DFT results

Ge(OH)₃-H + HO₂⁻ reaction (Ge–H oxidation in water), microsolvated by 3 additional H2O, c(etchant) = 1 mol/L, oxidation in multiple steps | DLPNO-CCSD(T)/CBS//B3LYP-D4 plus ωB97M-V/SMD solvation (remark: this method missed its lab check) | relative Gibbs energy of the pre-reactive complex (25 °C, separated reactants as zero) -2.8 kJ/mol | G(TS1) − G(separated reactants) for Ge–O formation at 25 °C 22.9 kJ/mol | relative Gibbs energy of the intermediate adduct (25 °C, separated reactants taken as zero) 8.1 kJ/mol | Gibbs free energy of TS2 (H–O bond formation, Ge–H and O–O bond cleavage) relative to the separated reactants at 25 °C 88.6 kJ/mol | G(product complex) − G(separated reactants) at 25 °C -385.8 kJ/mol
aqueous-phase oxidation of Si(OH)₃-SiH₃ (a model cluster for silicon) by HO₂⁻ at the Si-Si bond, microsolvated by 3 additional H2O, c(etchant) = 1 mol/L, oxidation in multiple steps | LC-ωPBE-D3(BJ)/SMD//B3LYP-D4 (remark: this method missed its lab check) | relative Gibbs energy of the pre-reactive complex (25 °C, separated reactants as zero) -6.5 kJ/mol | G(TS1) − G(separated reactants) for Si–O formation at 25 °C 21.5 kJ/mol | relative Gibbs energy of the intermediate adduct (25 °C, separated reactants taken as zero) 9.5 kJ/mol | G(TS2) − G(separated reactants) for Si–O bond making, Si–Si and O–O bond breaking and H transfer at 25 °C 45.6 kJ/mol | G(product complex) − G(separated reactants) at 25 °C -548.6 kJ/mol
aqueous-phase rupture of the Zr–N linkage in Zr(OH)₃-NH₂, a molecular model of surface-oxidised zirconium nitride, by HF together with H₃O⁺, route starting with metal binding of the new group, in 1 M pre-associated etchant with 3 extra explicit solvent waters | ωB97M-V/SMD//B3LYP-D4 (remark: this method missed its lab check; includes the metal's uptake of water; the metal may hold too few waters) | relative Gibbs energy of the pre-reactive complex (25 °C, separated reactants as zero) -160.1 kJ/mol | G(TS1) − G(separated reactants) for Zr–F formation at 25 °C -116.9 kJ/mol | Gibbs energy with respect to the infinitely separated reactants of the intermediate with the bond intact and a new group other than water coordinated to the metal at 25 °C -189.0 kJ/mol | Gibbs free energy change ΔG on going from the separated reactants to the second TS (Zr–N scission) at 25 °C -149.5 kJ/mol | G(product complex) − G(separated reactants) at 25 °C -198.2 kJ/mol
aqueous oxidation of the Si-Si bond of SiH2-SiH2 in the ring SiH2(SiH2)3 (a cluster model of amorphous silicon) by HO2⁻, microsolvated by 3 additional H2O, c(etchant) = 1 mol/L, oxidation in multiple steps | PBE0-D3(BJ)/SMD//B3LYP-D4 (remark: this method missed its lab check) | relative Gibbs energy of the pre-reactive complex (25 °C, separated reactants as zero) 22.7 kJ/mol | G(TS1) − G(separated reactants) for Si–O formation at 25 °C 27.7 kJ/mol | Gibbs free energy of the first intermediate (bond intact) relative to the separated reactants at 25 °C 4.0 kJ/mol | ΔG(TS2, Si–Si cleavage) vs. separated reactants at 25 °C 19.2 kJ/mol | ΔG(separated reactants → intermediate 2) at 25 °C (bond cleavage with no replacement) -4.9 kJ/mol | Gibbs energy of the third transition state relative to the separated reactants (Si-O forms and O-O breaks, 25 °C) 28.7 kJ/mol
reaction Ge(SiH₃)(OH)₂-SiH₃ + HF + CH3COOH (aq, Ge-Si cleavage, SiGe cluster model), associative reaction path, 1 M etchant as a preformed complex, 3 added explicit waters | LC-ωPBE-D3(BJ)/SMD//B3LYP-D4 (remark: this method missed its lab check) | relative Gibbs energy of the pre-reactive complex (25 °C, separated reactants as zero) 24.4 kJ/mol | Gibbs free energy of the first transition state (Ge-F bond formation and 2 H transfers) relative to the separated reactants at 25 °C 72.3 kJ/mol | relative Gibbs energy of the intermediate adduct (25 °C, separated reactants taken as zero) 48.2 kJ/mol | ΔG(TS2, Ge–Si cleavage + H transfer) vs. separated reactants at 25 °C 150.0 kJ/mol | G(product complex) − G(separated reactants) at 25 °C -13.2 kJ/mol
aqueous cleavage of the Si-O bond of SiF3-OGe(OH)3 (a cluster model of SiGe's oxide) by water (helped by H3PO4), extra explicit waters: 3, etchant: 1 M, mechanism: associative | LC-ωPBE-D3(BJ)/SMD//B3LYP-D4 (remark: this method missed its lab check) | relative Gibbs energy of the pre-reactive complex (25 °C, separated reactants as zero) 28.6 kJ/mol | G(TS1) − G(separated reactants) for Si–O formation at 25 °C 34.7 kJ/mol | ΔG for forming the first intermediate, an adduct, from the separate reactants at 25 °C -3.1 kJ/mol | relative free energy of TS2 at 25 °C (Si-O bond formation, separated reactants taken as zero) 29.3 kJ/mol | G(INT2, adduct) − G(separated reactants) at 25 °C 16.2 kJ/mol | Gibbs free energy of TS3 (Si-O bond cleavage and H transfer) relative to the separated reactants at 25 °C 40.1 kJ/mol
aqueous cleavage of the Ge-F bond of Ge(OH)3-F by H2O2 (keeping its O-O bond), extra explicit waters: 3, etchant: 1 M, mechanism: associative | ωB97M-V/SMD//B3LYP-D4 (remark: this method missed its lab check) | relative Gibbs energy of the pre-reactive complex (25 °C, separated reactants as zero) 18.1 kJ/mol | G(TS1) − G(separated reactants) for Ge–O formation at 25 °C 33.2 kJ/mol | ΔG for forming the first intermediate, an adduct, from the separate reactants at 25 °C 23.8 kJ/mol | G(INT2, adduct) − G(separated reactants) at 25 °C 28.0 kJ/mol | relative Gibbs energy of transition state 3 (Ge-F cleavage and 2 H transfers, separated reactants = 0, 25 °C) 51.6 kJ/mol | G(product complex) − G(separated reactants) at 25 °C 41.3 kJ/mol
wet-chemical Ge-Si bond oxidation in SiGe (GeH₂(SiH₃)-SiH₃ cluster) by aqueous H₂O₂ containing HF, 3 extra explicit H2O, preassociated etchant at 1 mol/L, concerted oxidation | r2SCAN-D4/SMD//B3LYP-D4 (remark: this method missed its lab check) | relative Gibbs energy of the pre-reactive complex (25 °C, separated reactants as zero) 30.2 kJ/mol | Gibbs energy of the transition state relative to the separated reactants (Ge-O forms, Si-O forms, Ge-Si breaks, O-O breaks and 4 H transfers, 25 °C) 86.3 kJ/mol | G(product complex) − G(separated reactants) at 25 °C -394.2 kJ/mol